Calculated properties

compound, space group, method, electron-phonon resistivity at 300 K [μΩ-cm]
SrZn2Ga3, P6/mmm, r2SCAN, 14.0